Calculated properties

NbWO<sub>4</sub>(110) surface in I4<sub>1</sub>md, t<sub>film</sub> = 9.8 Å | GGA-PBEsol | work function 4.99 eV
Zr<sub>3</sub>RhN, film, in (110) orientation,, ~9 Å thick, indexed on the ordered crystal's axes, outermost Zr replaced by Ti | GGA-PBEsol | work function 3.54 eV
Mg<sub>4</sub>SnSb(101) surface in P4/mmm, t<sub>film</sub> = 3.9 Å | DFT-LDA | work function 3.14 eV
Ni<sub>4</sub>Al(001) surface in Imma, t<sub>film</sub> = 11.9 Å | GGA-PBEsol | work function 4.40 eV
AuIn(001) surface in Cmcm, t<sub>film</sub> = 8.5 Å | HSE | work function 4.33 eV
PdCuZnAl(110) surface in P4mm, t<sub>film</sub> = 6.4 Å | r²SCAN | work function 4.67 eV
NiAs-type titanium(II) selenide(11-20) surface, t<sub>film</sub> = 8.4 Å | WC | work function 3.79 eV
Ta<sub>2</sub>Ru(101) surface in P4/mmm, t<sub>film</sub> = 12.1 Å | r²SCAN | work function 4.23 eV